- InGaZnO4 (amorphous, low density, 4.75 g/cm³), O atom (bonded to 1 In and 3 Zn; 3.38 Å from the defect) at an O vacancy holding one H (charge +1; as H on metal; the missing O was bonded to 3 In; nearest metals In at 1.9 Å, In at 2.1 Å, In at 2.1 Å, Zn at 3.2 Å and Zn at 3.4 Å): LAK on r2SCAN geometries (remark: such values missed their lab check; a learned potential made the glass) quadrupole coupling C_Q of ¹⁷O -0.99 MHz
- amorphous In-Ga-Zn-O (In:Ga:Zn = 2:1:1), O atom (of a hydroxyl; neighbours Ga at 1.87 Å (which has 4 O), Ga at 1.94 Å (6 O); H at 1.007 Å; 1.01 Å from the defect) at interstitial H (charge +1; as a hydroxyl; nearest metals Ga at 2.3 Å, In at 2.4 Å, Ga at 2.5 Å, Ga at 2.8 Å and In at 3.0 Å): LAK on r2SCAN geometries (remark: such values missed their lab check; a learned potential made the glass) quadrupole coupling C_Q of ¹⁷O 5.83 MHz, field-gradient asymmetry η 0.50
- glassy Ga2O3, O atom (bonded to 4 Ga at 1.94 to 2.04 Å), defect-free, melt-quenched sample 4: DFT (r2SCAN) (remark: such values missed their lab check; a learned potential made the glass) quadrupole coupling C_Q of ¹⁷O 2.41 MHz, field-gradient asymmetry η 0.80
- amorphous In-Ga-Zn oxide (In:Ga:Zn = 1:1:2), O atom (bonded to 1 Ga and 3 Zn; 2.73 Å from the defect) at interstitial H (charge -1; as H on metal; nearest metals Zn at 1.5 Å, In at 2.0 Å, In at 3.3 Å, Zn at 3.6 Å and In at 3.7 Å): DFT (r2SCAN) (remark: such values missed their lab check; a learned potential made the glass; usually not the lowest form at this charge; includes a lasting rearrangement of the glass) quadrupole coupling C_Q of ¹⁷O 3.35 MHz, field-gradient asymmetry η 0.46
- amorphous In-Ga-Zn oxide (In:Ga:Zn = 3:1:2), O atom (bonded to 3 In; 3.55 Å from the defect) at interstitial H (charge -1; as H on metal; nearest metals In at 1.7 Å, Zn at 2.4 Å, Zn at 2.4 Å, Zn at 2.5 Å and In at 2.8 Å): DFT (r2SCAN) (remark: such values missed their lab check; a learned potential made the glass; usually not the lowest form at this charge) quadrupole coupling C_Q of ¹⁷O 6.31 MHz, field-gradient asymmetry η 0.44
- amorphous In-Ga-Zn-O (In:Ga:Zn = 4:2:3), O atom (bonded to 3 In and 1 Zn; 3.17 Å from the defect) at interstitial H (charge +1; as a hydroxyl; nearest metals Zn at 2.4 Å, In at 2.5 Å, Zn at 2.5 Å, In at 2.6 Å and In at 2.6 Å): LAK on r2SCAN geometries (remark: such values missed their lab check; a learned potential made the glass) quadrupole coupling C_Q of ¹⁷O -3.46 MHz
- amorphous In-Ga-Zn oxide (In:Ga:Zn = 1:4:1), O atom (bonded to 1 In and 2 Ga; 2.61 Å from the defect) at an O vacancy (charge 0; the missing O was bonded to 1 In and 1 Ga; nearest metals Ga at 1.6 Å, In at 1.7 Å, Ga at 2.8 Å, Zn at 3.0 Å and Ga at 3.7 Å): DFT (r2SCAN) (remark: such values missed their lab check; a learned potential made the glass) quadrupole coupling C_Q of ¹⁷O 5.97 MHz, field-gradient asymmetry η 0.43
- amorphous oxide of In and Ga in the atomic ratio 1:2, O atom (bonded to 3 Ga; 2.92 Å from the defect) (the lower in coupling of 2 such) at an O vacancy holding two H (charge +2; as one H on metal and a hydroxyl; the missing O was bonded to 1 In and 2 Ga; nearest metals Ga at 1.8 Å, In at 2.1 Å, Ga at 2.2 Å, In at 3.3 Å and Ga at 3.6 Å): DFT (r2SCAN) (remark: such values missed their lab check; a learned potential made the glass; the structure isn't a minimum in HSE06) quadrupole coupling C_Q of ¹⁷O 6.17 MHz, field-gradient asymmetry η 0.25
- amorphous In-Ga-Zn-O (In:Ga:Zn = 2:2:1), O atom (bonded to 1 In, 1 Ga and 1 Zn; 3.25 Å from the defect) at interstitial H (charge -1; as a hydroxyl; nearest metals In at 2.6 Å, In at 2.6 Å, In at 2.7 Å, Ga at 2.8 Å and In at 2.8 Å): LAK on r2SCAN geometries (remark: such values missed their lab check; a learned potential made the glass; it may ionize in a larger cell; metals trap two of the electrons, and in HSE06 such forms are almost never as stable as charge +1) quadrupole coupling C_Q of ¹⁷O 3.74 MHz
- amorphous In-Ga-Zn oxide (In:Ga:Zn = 2:3:1), O atom (bonded to 1 In and 2 Ga; 2.61 Å from the defect) at interstitial H (charge -1; as H on metal; nearest metals In at 1.8 Å, Ga at 1.8 Å, Zn at 2.8 Å, Ga at 3.0 Å and In at 3.1 Å): DFT (r2SCAN) (remark: such values missed their lab check; a learned potential made the glass; usually not the lowest form at this charge) quadrupole coupling C_Q of ¹⁷O 5.03 MHz, field-gradient asymmetry η 0.25
- amorphous In-Ga-Zn-O (In:Ga:Zn = 1:3:6), O atom (bonded to 4 Zn; 3.40 Å from the defect) at an O vacancy (charge +2; the missing O was bonded to 1 Ga and 2 Zn; nearest metals Zn at 1.9 Å, Ga at 2.4 Å, Zn at 2.5 Å, Ga at 2.8 Å and Zn at 3.6 Å): HSE06 on r2SCAN geometries (remark: such values missed their lab check; a learned potential made the glass) quadrupole coupling C_Q of ¹⁷O -2.76 MHz
- amorphous In-Ga-Zn-O (In:Ga:Zn = 2:1:2), O atom (bonded to 2 In, 1 Ga and 1 Zn; 3.82 Å from the defect) at interstitial H (charge -1; as a hydroxyl; nearest metals Zn at 2.6 Å, In at 2.7 Å, In at 2.7 Å, Zn at 2.9 Å and In at 2.9 Å): HSE06 on r2SCAN geometries (remark: such values missed their lab check; a learned potential made the glass; it may ionize in a larger cell; metals trap two of the electrons, and in HSE06 such forms are almost never as stable as charge +1) quadrupole coupling C_Q of ¹⁷O -1.85 MHz
- amorphous oxide of In and Zn in the atomic ratio 2:1, O atom (bonded to 4 In; 3.26 Å from the defect) at an O vacancy holding two H (charge +2; as one H on metal and a hydroxyl; the missing O was bonded to 4 In; nearest metals In at 2.1 Å, In at 2.2 Å, In at 2.7 Å, In at 3.1 Å and In at 3.5 Å): DFT (r2SCAN) (remark: such values missed their lab check; a learned potential made the glass) quadrupole coupling C_Q of ¹⁷O 1.48 MHz, field-gradient asymmetry η 0.22
- amorphous In-Ga-Zn oxide (In:Ga:Zn = 5:1:3), O atom (neighbours In at 2.13 Å (which has 5 O), In at 2.14 Å (5 O), In at 2.21 Å (6 O), In at 2.24 Å (6 O); 3.0 Å from the defect) at interstitial H (charge -1; as H on metal; nearest metals In at 2.0 Å, In at 2.0 Å, Zn at 2.4 Å, Zn at 2.8 Å and In at 3.6 Å): DFT (r2SCAN) (remark: such values missed their lab check; a learned potential made the glass; usually not the lowest form at this charge) quadrupole coupling C_Q of ¹⁷O 1.98 MHz, field-gradient asymmetry η 0.28
- amorphous oxide of Ga and Zn in the atomic ratio 1:2, O atom (bonded to 3 Zn; to 4 Zn without the defect; 2.88 Å from the defect) at interstitial H (charge +1; as a hydroxyl; nearest metals Zn at 2.3 Å, Zn at 2.4 Å, Ga at 2.5 Å, Zn at 2.5 Å and Zn at 2.6 Å): HSE06 on r2SCAN geometries (remark: such values missed their lab check; a learned potential made the glass) quadrupole coupling C_Q of ¹⁷O 4.14 MHz
- amorphous In-Ga-Zn oxide (In:Ga:Zn = 5:1:6), O atom (bonded to 4 Zn; 2.75 Å from the defect) at interstitial H (charge -1; as H on metal; nearest metals Zn at 1.7 Å, Zn at 1.8 Å, Zn at 2.7 Å, Zn at 3.1 Å and Zn at 3.2 Å): LAK on r2SCAN geometries (remark: such values missed their lab check; a learned potential made the glass; usually not the lowest form at this charge) quadrupole coupling C_Q of ¹⁷O 1.20 MHz